DFT results

cubic ordered AlSb<sub>0.25</sub>As<sub>0.75</sub> (P-43m) by r2SCAN+rVV10 with HSE06 band edges → p-type doping limit above the VBM -0.36 eV, n-type doping limit below the CBM -0.92 eV
La2(SeO3)3 (Pnma) by r2SCAN with HSE06 band edges → p-type doping limit above the VBM 1.14 eV, n-type doping limit below the CBM 1.56 eV
InSiTe (R-3m) by r2SCAN+rVV10 with HSE06 band edges → p-type doping limit above the VBM -0.46 eV, n-type doping limit below the CBM 0.25 eV
tetragonal CuAlGeS<sub>4</sub> (I-4) by r2SCAN with HSE06 band edges → p-type doping limit above the VBM 0.68 eV, n-type doping limit below the CBM 1.17 eV
tetragonal CuBO<sub>2</sub> (I-42d) by r2SCAN with HSE06 band edges (remark: only lower bounds) → p-type doping limit above the VBM -1.71 eV, n-type doping limit below the CBM 2.92 eV
orthorhombic MgTe<sub>2</sub>O<sub>5</sub> (Pbcn) by r2SCAN with HSE06 band edges → p-type doping limit above the VBM 0.19 eV, n-type doping limit below the CBM 1.19 eV
triclinic Li<sub>8</sub>Nb<sub>2</sub>O<sub>9</sub> (P-1) by r2SCAN with HSE06 band edges → p-type doping limit above the VBM 1.19 eV
T2-MgAl<sub>2</sub>C<sub>2</sub> (P-3m1) by r2SCAN with HSE06 band edges → p-type doping limit above the VBM -0.01 eV, n-type doping limit below the CBM 0.23 eV
trigonal ordered Ba<sub>0.5</sub>Sr<sub>0.5</sub>ZnOSe (P3m1) by r2SCAN with HSE06 band edges → p-type doping limit above the VBM 0.41 eV, n-type doping limit below the CBM -0.04 eV
cubic La<sub>2</sub>O<sub>3</sub> by r2SCAN with HSE06 band edges → p-type doping limit above the VBM 0.78 eV, n-type doping limit below the CBM 0.19 eV
orthorhombic LiMg<sub>2</sub>InSe<sub>4</sub> (Pmn2<sub>1</sub>) by r2SCAN+rVV10 with HSE06 band edges → p-type doping limit above the VBM 1.09 eV, n-type doping limit below the CBM 0.62 eV
BaSi2O2N2 (Pbcn) by r2SCAN with HSE06 band edges (remark: only lower bounds) → p-type doping limit above the VBM 1.34 eV, n-type doping limit below the CBM 0.50 eV
Ag2P3 (C2/m) by r2SCAN with HSE06 band edges → p-type doping limit above the VBM -0.32 eV, n-type doping limit below the CBM -0.22 eV
CdZn3Se4 (Amm2) by r2SCAN+rVV10 with HSE06 band edges → p-type doping limit above the VBM -0.39 eV, n-type doping limit below the CBM -0.23 eV
rhombohedral ordered ZnSe<sub>0.75</sub>S<sub>0.25</sub> (R3m) by r2SCAN with HSE06 band edges → p-type doping limit above the VBM -0.51 eV, n-type doping limit below the CBM -0.09 eV
orthorhombic Li<sub>2</sub>(OH)I (Pnma) by r2SCAN with HSE06 band edges (remark: only lower bounds) → p-type doping limit above the VBM 0.67 eV, n-type doping limit below the CBM 1.69 eV
zinc blende BeTe by r2SCAN with HSE06 band edges → p-type doping limit above the VBM -0.98 eV, n-type doping limit below the CBM 0.62 eV
orthorhombic ordered Mg<sub>0.25</sub>Zn<sub>0.75</sub>O (Pmn2<sub>1</sub>) by r2SCAN with HSE06 band edges → p-type doping limit above the VBM 0.21 eV, n-type doping limit below the CBM -1.46 eV
cubic CaIn<sub>2</sub>O<sub>4</sub> (Fd-3m) by r2SCAN with HSE06 band edges → p-type doping limit above the VBM 1.97 eV, n-type doping limit below the CBM -0.39 eV
tetragonal YCuOSe (P4/nmm) by r2SCAN with HSE06 band edges → p-type doping limit above the VBM -0.58 eV, n-type doping limit below the CBM 1.69 eV
hexagonal CdSe (P6<sub>3</sub>mc) by r2SCAN+rVV10 with HSE06 band edges → p-type doping limit above the VBM -0.20 eV, n-type doping limit below the CBM -0.90 eV
orthorhombic Bi<sub>2</sub>O<sub>2</sub>(SeO<sub>4</sub>) (Ccce) by r2SCAN with HSE06 band edges → p-type doping limit above the VBM 1.80 eV, n-type doping limit below the CBM 1.27 eV
monoclinic Cu<sub>2</sub>P<sub>7</sub> (C2/m) by r2SCAN with HSE06 band edges → p-type doping limit above the VBM -0.46 eV, n-type doping limit below the CBM -0.13 eV
monoclinic Sn<sub>2</sub>TeSe<sub>6</sub> (C2/m) by r2SCAN+rVV10 with HSE06 band edges → p-type doping limit above the VBM 0.06 eV, n-type doping limit below the CBM -0.50 eV